gaseous SiMe(OSiH3) (name: methyl(siloxo)silicon) was studied in G0W0@ωB97X-D3(BJ)//ωB97X-D3(BJ), where its E_B of occupied level 1 (numbered from the HOMO, degenerate levels grouped) equals 8.6 eV, its E_B of occupied level 2 (numbered from the HOMO, degenerate levels grouped) equals 12.0 eV, its E_B of occupied level 3 (numbered from the HOMO, degenerate levels grouped) equals 12.2 eV, its E_B of occupied level 4 (numbered from the HOMO, degenerate levels grouped) equals 13.0 eV, its E_B of occupied level 5 (numbered from the HOMO, degenerate levels grouped) equals 14.0 eV and its E_B of occupied level 6 (numbered from the HOMO, degenerate levels grouped) equals 14.6 eV.

Within ωB97M-V//r²SCAN+rVV10, InMe3 adsorbed on AlN(0001), with OH on three in four of the top Al atoms and H2O on the rest (associative (non-dissociative) adsorption at 1.00 nm⁻²) (remark: not checked against measurements; the slab has an unscreened polarization field; the surface is metastable, as it has a lower form; a bond of the surface opens) is found to have a ΔE_ads (negative means binding) of -0.98 eV.

Within rev-vdW-DF2, the reaction Pt(CH3)2(cod)* → Pt(CH2)(CH3)(cod)* + H* on Pt(111) (cod: 1,5-cyclooctadiene) (remark: it probably has a faster way to split) is found to have a d(C–H) at the transition state for the bond being cleaved of 1.42 Å, a modulus of the imaginary harmonic frequency of the transition structure on a rigid slab of 591 1/cm, a net charge on the adsorbate at the saddle point (Bader partitioning) of 0.43 e and a zero-point energy correction to the forward activation energy of -0.12 eV.

H interstitial in amorphous In-Sn-O (In:Sn = 5:1) (avg. over sites) was studied in DD-PBE0 + transition-state theory with r²SCAN prefactors (remark: a learned potential made the glass; not checked against measurements; in r2SCAN it would probably ionise first at most sites; a larger cell would probably lower r2SCAN's barrier at some sites), where its log10(k/s⁻¹) of the lowest-barrier metal-to-metal H hop at 100 °C, q = -1 equals 2.4, its log10(k/s⁻¹) of the lowest-barrier metal-to-metal H hop at 250 °C, q = -1 equals 5.6 and its log10(k/s⁻¹) of the lowest-barrier metal-to-metal H hop at 400 °C, q = -1 equals 7.4.